Simulation summary

r2SCAN meta-GGA gives the (001) surface of Cu2MgV2O8 (space group P21/c) (ending in O over Mg) a moment within spheres of topmost atoms (Cu) of 0.62 μB. r²SCAN with HSE06 band edges predicts that the point defect Li(Zn) in gahnite (zinc aluminate) (growth conditions most conducive to defect formation) (remark: further charges may be stable) has a formation energy with Fermi level in mid gap of 0.05 eV.